First-principles data

rVV10 predicts that PtS4Zr (C2/m, monoclinic) (ε_[001] = -1.6%, uniaxial) (remark: without LO-TO splitting) has a maximum zone-center phonon frequency (no LO-TO splitting) of 331 cm^-1.